First-principles data

[MACE-MPA-0+D3(BJ) (machine-learned potential)] SrCa₂Cd₃O₆ (C2/m, #12): arithmetic mean of the Voigt and Reuss shear moduli = 53.98 GPa, polycrystalline Young's modulus (Hill) = 139.2 GPa, ω_max(Γ) of the simulation cell = 456.0 cm⁻¹, SrCa₅O₆–SrCd₅O₆ mixing energy (C2/m endmembers as reference) = -12.79 meV/atom, νH = 0.289, vL (polycrystal) = 5.532 km s⁻¹
[MACE-MPA-0 (machine-learned potential)] Pb3SnSe3Te (R3m): arithmetic mean of the Voigt and Reuss shear moduli = 20.94 GPa, polycrystalline Young's modulus (Hill) = 53.94 GPa, elastic stiffness coefficient c11 = 69.91 GPa, elastic stiffness coefficient c12 = 25.13 GPa, elastic stiffness coefficient c13 = 33.73 GPa, elastic stiffness coefficient c33 = 57.33 GPa
[Stillinger-Weber (force field)] CdHg2Zn2Se5 (R3m): arithmetic mean of the Voigt and Reuss shear moduli = 24.14 GPa, polycrystalline Young's modulus (Hill) = 63.61 GPa, elastic stiffness coefficient c11 = 100.9 GPa, elastic stiffness coefficient c12 = 44.25 GPa, elastic stiffness coefficient c13 = 36.92 GPa, elastic stiffness coefficient c33 = 86.88 GPa
[MACE-MPA-0 (machine-learned potential)] CuAu₃Ag₈ (C2/m, #12): arithmetic mean of the Voigt and Reuss shear moduli = 26.04 GPa, polycrystalline Young's modulus (Hill) = 71.56 GPa, ω_max(Γ) of the simulation cell = 155.5 cm⁻¹, νH = 0.374, vL (polycrystal) = 3.287 km s⁻¹, polycrystalline transverse sound velocity = 1.475 km s⁻¹